Within SCAN+rVV10, Zn2PbSeS3 in Cm is found to have a formation energy of -0.5 eV per atom.

the silver silicide Ag5Si in P-62m was studied in PBEsol, where its volume equals 16 Å³ per atom.

Within SevenNet-l3i5 (machine-learned potential), Al5NAs2PSb in Cm is found to have a shear modulus (Hill average) of 29.92 GPa, a Young's modulus (Hill average) of 78.70 GPa, a highest zone-centre vibration of the computed cell of 546.9 cm⁻¹, an energy of mixing from Al5NAs3Sb and Al5NP3Sb in the Cm structure of 1.746 meV/atom, a Poisson's ratio (Hill average) of 0.315 and a longitudinal speed of sound in a polycrystal of 5.545 km/s.

Within r2SCAN, intermetallic ReMo2Mn in F-43m (remark: not the ground state; doubtful) is found to have a lowest optical phonon at the zone centre (negative if imaginary) of 168.2 cm⁻¹.

Within r2SCAN, the lanthanum silver zinc arsenide LaAgZnAs2 in P3m1 is found to have a volume of 23 Å³ per atom.

Cd4MgZnSe5Te in Cm was studied in HSE06, where its lowest optical phonon at the zone centre (negative if imaginary) equals 37.04 cm⁻¹.

Within r2SCAN+D3(BJ), NbSnS2Se2 in P-6m2 is found to have a volume of 22 Å³ per atom.

Within AM05, MgHg3SeTe3 in Amm2 is found to have a volume of 33 Å³ per atom.

LaGeS in P4/nmm was studied in PBEsol, where its density of states within about 0.2 eV of the Fermi level equals 0.480 states/eV per atom, its Drude plasma energy (mean over directions) equals 5.043 eV, its Drude plasma energy (in the basal plane) equals 6.098 eV, its Drude plasma energy (along c) equals 1.380 eV, its resistivity times mean free path, ρλ (mean over directions) equals 15.77 10⁻¹⁶ Ω m² and its resistivity times mean free path, ρλ (in the basal plane) equals 11.08 10⁻¹⁶ Ω m².

the hafnium titanium oxide HfTi2O in Cmmm was studied in BEEF-vdW, where its density of states within about 0.2 eV of the Fermi level equals 0.513 states/eV per atom and its mean Fermi velocity equals 3.381 10⁵ m/s.

the gallium aluminum phosphide GaAl4P5 in I-4 was studied in HSE06, where its calculated smallest direct gap equals 2.782 eV.

Within r2SCAN, ZnPb3S3Se in R3m (on the lattice of SnPb3S3Se) is found to have a mean distance to the nearest neighbour of 2.789 Å and a mean distance from the Zn site to its 6 nearest neighbours of 2.825 Å.

Within r2SCAN, TiFeNiSi2 in I-4m2 is found to have a density of 5.693 g/cm³, a mean distance to the nearest neighbour of 2.336 Å, a lattice constant a of 3.637 Å, a lattice constant c of 9.637 Å and a mean distance from the Ti site to its 16 nearest neighbours of 2.916 Å.

Within rVV10, Bi2OS2 in P4/nmm ((110) biaxial strain, ε = -1.5%) is found to have an energy relative to the unstrained cell of 4.864 meV/atom and a mean in-plane stress, positive in tension of -2.368 GPa.

Within PBEsol, intermetallic HfWCu4 in F-43m (lattice parameters set to HfWZn4 values) is found to have a magnetic moment of 0.2 μB per atom.

Mo2W2Se7S in Cm was studied in rVV10, where its lowest optical phonon at the zone centre (negative if imaginary) equals 22.93 cm⁻¹.

Within HSE06, CdZn5S3Te3 in P3m1 is found to have a calculated smallest direct gap of 0.616 eV.

BaCdSn in P63/mmc was studied in HSE06, where its elastic constant C33 equals 38.41 GPa, its elastic constant C44 equals 24.35 GPa, its Poisson's ratio (Hill average) equals 0.196, its longitudinal speed of sound in a polycrystal equals 3.398 km/s, its transverse speed of sound in a polycrystal equals 2.090 km/s and its elastic Debye temperature equals 210.9 K.

Within optB86b-vdW, BeZn5S4Se2 in P3m1 (remark: doubtful: it includes the strain energy of another functional's geometry) is found to have a formation energy of -0.9 eV per atom.

Within r2SCAN, the zinc tin sulfide Zn2SnS4 in I-42m is found to have a volume of 23 Å³ per atom.

Within vdW-DF-C09, intermetallic CoAl2 in Fm-3m (lattice parameters set to PtAl2 values) is found to have a magnetic moment of 0.0 μB per atom.

Within HSE06, intermetallic Ag2ZnSn in Cmmm (remark: doubtful: it relaxed to a cell whose proportions differ from the given one's by over 8%) is found to have a calculated band gap of 0.0 eV.

Within LDA, Mg4GeSe5 in I4/m ((001) biaxial strain, ε = +0.5%) is found to have a calculated smallest direct gap of 1.294 eV.

the scandium tantalum niobium oxide Sc6TaNbO2 in Fm-3m was studied in PBEsol, where its lowest optical phonon at the zone centre (negative if imaginary) equals 54.48 cm⁻¹.

Na2ScInI4Br2 in P-1 was studied in HSE06, where its calculated band gap equals 2.7 eV.

In4GeS3 in I4/mmm (uniaxially strained by -1% along [100]) was studied in LDA, where its density of states within about 0.2 eV of the Fermi level equals 0.255 states/eV per atom.

the hafnium zirconium vanadium nitride Hf3ZrV2N6 in P-6m2 was studied in r2SCAN, where its density equals 10.52 g/cm³, its mean distance to the nearest neighbour equals 2.185 Å, its lattice constant a equals 3.035 Å, its lattice constant c equals 16.08 Å and its mean distance from the V site to its 6 nearest neighbours equals 2.140 Å.

LaNi2Ga in R-3m was studied in rev-vdW-DF2, where its density of states within about 0.2 eV of the Fermi level equals 0.695 states/eV per atom and its mean Fermi velocity equals 3.961 10⁵ m/s.

Within HSE06+D3, Mg2Al2S3Te2 in P-3m1 (-2.4% biaxial strain in the (0001) plane) is found to have a strain normal to the (0001) plane of 0.924 %.

Within LDA (VWN), intermetallic MnNi3Ga2 in P-3m1 ((0001) biaxial strain, ε = +1.5%) is found to have a density of states within about 0.2 eV of the Fermi level of 0.620 states/eV per atom, a spin polarisation near the Fermi level of -27.30 % and a largest spin moment on one atom of 3.269 μB.

Within PBEsol, the yttrium nitride Y3N2 in R-3m is found to have a volume of 18 Å³ per atom.

the niobium tungsten ruthenium carbide NbWRuC3 in Cm was studied in r2SCAN, where its volume equals 11 Å³ per atom.